Simulation summary

| Compound | Space group | Case | Method | Remark | Result | experiment |
|---|---|---|---|---|---|---|
| rhombohedral In2Ga3As3Sb2 | R3m | - | optB86b-vdW | - | calculated energy band gap 0.00 eV | - |
| orthorhombic CaLaIrZn | Amm2 | - | PET-MAD-S 1.6 (machine-learned potential) | - | K_0 58 GPa | - |
| tetragonal LaCu2BiO2Se2 | P4mm | +1% biaxial strain in the (100) plane | r2SCAN+D3(BJ) | - | cell volume per atom 17.6 A^3/atom | - |
| Sr4PtAu | P4/mmm | - | PET-OMat-S (machine-learned potential) | - | cell volume per atom 35.9 A^3/atom | - |
| orthorhombic Mg5S3SeTe | Imm2 | - | PET-MAD-S 1.6 (machine-learned potential) | - | VRH shear modulus G 19.60 GPa; VRH Young's modulus 52.07 GPa; Poisson's ratio ν_H in the Hill approximation 0.329; polycrystalline longitudinal elastic wave velocity v_l 5.255 km s⁻¹; transverse sound velocity v_t of the polycrystalline aggregate 2.655 km s⁻¹; Debye characteristic temperature from elastic data 301.7 K | - |
| hexagonal Ba3As2Bi | P-62m | - | HSE06 | - | calculated energy band gap 0.65 eV | - |
| cubic RhCuAl2 | Fm-3m | - | HSE06 | without LO-TO splitting | top zone-centre optical mode 309 cm⁻¹ | - |
| orthorhombic Ca2Y2AgAuTe6 | Amm2 | -1% biaxial strain in the (001) plane | HSE06 | - | calculated energy band gap 1.26 eV | - |
| Mg3ZnO2S2 | Pmm2 | - | r2SCAN | doubtful: the cell and its end members may not have kept one structure | E_mix (ref. Mg2OS and Zn2OS, both Pmmn) -30.13 meV atom⁻¹ | - |
| tetragonal V2MoCu | P4/mmm | - | PBEsol | without LO-TO splitting | top zone-centre optical mode 293 cm⁻¹ | - |
| tetragonal RuNiAgAl2 | I4mm | +2.25% biaxial strain in the (001) plane | r2SCAN | - | length of lattice vector a 3.052 Å; lattice constant c 14.89 Å; theoretical density 7.699 g/cm³; average distance from each atom to its closest neighbor 2.563 Å; minimum first-shell distance around Ru 2.537 Å; first-shell Ru bond distance (max.) 3.052 Å | - |
| Sc2TiB6 | P6/mmm | - | PBEsol | - | elastic stiffness c33 407.8 GPa; elastic stiffness c44 223.6 GPa; Poisson's ratio ν_H in the Hill approximation 0.115; polycrystalline longitudinal elastic wave velocity v_l 11.40 km s⁻¹; transverse sound velocity v_t of the polycrystalline aggregate 7.521 km s⁻¹; Debye characteristic temperature from elastic data 1165 K | - |
| trigonal AlB2N3 | P3m1 | at 10 GPa | HSE06 | - | calculated smallest valence-to-conduction band gap at the same k-point 5.698 eV | - |
| rhombohedral In2PbCl6 | R3 | - | vdW-DF-C09 | - | cell volume per atom 25.9 A^3/atom | - |
| monoclinic Ag2HgGeTe3S | Cm | - | r2SCAN | - | cell volume per atom 29.8 A^3/atom | - |
| trigonal Ge5C | P3m1 | - | vdW-DF | - | density of electronic states g(E) within roughly 0.2 eV on either side of the Fermi level 0.110 states/eV per atom | - |
| tetragonal Mg2ZrRh4In | P4/mmm | - | HSE06 | doubtful: the average over energy may be far from the value at the Fermi level itself, and can even change the other way | density of electronic states g(E) within roughly 0.2 eV on either side of the Fermi level 0.165 states/eV per atom | - |
| trigonal MgCdZn2S4 | P3m1 | - | HSE06 | - | calculated energy band gap 2.84 eV | - |
| cubic Li3TaTe4 | P-43m | - | r2SCAN | - | E_f -0.82 eV/atom | - |
| tetragonal BaPtZn2Si | I4mm | - | LDA | - | density of electronic states g(E) within roughly 0.2 eV on either side of the Fermi level 0.418 states/eV per atom | - |
| tetragonal HgGaAlTe4 | I-4 | - | PBEsol | - | cell volume per atom 31.5 A^3/atom | - |
| hexagonal Hf2Se (dihafnium selenide) | P6_3/mmc | - | r2SCAN | - | density of electronic states g(E) within roughly 0.2 eV on either side of the Fermi level 0.355 states/eV per atom; isotropically averaged Drude plasma energy 2.228 eV; free-carrier plasma energy in the ab plane 2.511 eV; unscreened plasma frequency along c 1.512 eV; ρ_0λ averaged over transport directions 33.96 10⁻¹⁶ Ω m²; basal-plane resistivity scaling figure of merit (ρ_0λ) 28.27 10⁻¹⁶ Ω m² | - |
| cubic MgSe (magnesium selenide) | F-43m | on the lattice of MgPo | r2SCAN | - | average high-frequency dielectric constant 4.413; long-wavelength refractive index n_∞ averaged over polarisation directions 2.101; birefringence (n_e − n_o) 0.000 | unstrained MgSe (phase not stated): refractive index 2.44 (at 589 nm); unstrained MgSe (rock salt, Fm-3m): electronic permittivity 5.9 |
| trigonal KNaCu2Se2 | P-3m1 | - | PBEsol | - | cell volume per atom 21.6 A^3/atom | - |